{"compound": "gas-phase reaction Si(nPr)Cl3 + H2O → SiCl3(OH) + C3H8", "method": "ωB97M(2)//PBE0-D3(BJ)", "remark": "not checked against measurements; the barrier from the reactants' complex may be much higher", "one-step activation enthalpy at 298 K relative to the separated reactants [kJ/mol]": 195.4}
{"compound": "the gas-phase reaction SiEt4 + NH3 → SiEt3(NH2) + C2H6", "method": "CCSD(T)//PBE0-D3(BJ)", "remark": "not checked against measurements; the barrier from the reactants' complex may be much higher", "one-step activation enthalpy at 298 K relative to the separated reactants [kJ/mol]": 227.5}